First-principles data

r2SCAN+U gives NaNi(CO3)2 [R-3] a Ni atomic magnetic moment μ(Ni) of 1.54 μ_B and an O atomic magnetic moment μ(O) of -0.06 μ_B. r2SCAN predicts that VPd5Pt4 [C2/m] has a V–Pd nearest-neighbor distance of 2.67 Å, a Pd–Pt nearest-neighbor distance of 2.68 Å, a smallest platinum–platinum separation d_min of 2.71 Å and a smallest palladium–palladium separation d_min of 2.74 Å. r2SCAN+U predicts that MnTaV2O8 [Cmmm] has an O 2p PDOS per atom integrated over occupied states of 4.9 and a band center ε_2p − E_VBM of occupied O states of -3.97 eV. r2SCAN+U gives Cu2V3Sb(PO4)6 [P1] a Cu 3d PDOS per atom integrated over occupied states of 9.4, a mean energy of the filled copper 3d states measured from the Fermi level of -2.32 eV, a V 3d PDOS per atom integrated over occupied states of 3.0, a mean energy of the filled vanadium 3d states measured from the Fermi level of -2.94 eV, a Sb 5s PDOS per atom integrated over occupied states of 0.6 and a mean energy of the filled antimony 5s states measured from the Fermi level of -12.45 eV.